compound  space group  system  theory  remark  result
adsorbate-free CoSi2(111) cut to expose an intact Si-Co-Si sandwich layer  -  surface Co atom (bonded to 7 Si, and to I of the adsorbate; 0.6 Å below the adsorbate-free surface's top heavy atom) beside reacted TiI4 (split into I3Ti (on Co and Si) and I (on Co and Si)), adsorbed at an areal density of 0.91/nm²  r2SCAN on r2SCAN+rVV10 geometries  other products may be lower  ground-state q_Bader(Co) -1.02 e; Bader charge of Co with the core hole (hole charge included) -0.71 e
orthorhombic Ni2Si  No. 62  vacancy-mediated migration of cobalt, substitutional on the Ni site, paired with a Ni vacancy, b < a < c setting  DFT-r2SCAN  -  Bader charge on Co at the saddle point -0.18 e; local magnetic moment on Co in the transition state 1.11 μ_B; relaxation volume at the saddle point -1.2 Å3; d_min(Co-Si) at the TS 2.19 Å; d_min(Co-Ni) at the TS 2.48 Å
α-cristobalite SiO2(101) with 4.9 single silanols per nm²  -  Co atom (in C2CoNO3; bonded to N and 2 C, and to O of the surface) of the adsorbed product of the step Co(CO)3(NO) → Co(CO)2(NO)* + CO, coverage 0.61 per nm²  r2SCAN on r2SCAN+rVV10 geometries  the product may have lower forms  ground-state q_Bader(Co) 0.75 e; Bader charge of Co with the core hole (hole charge included) 0.66 e; Bader electron gain ΔN of the adsorbate in response to core ionization (overestimates the transferred charge) 0.10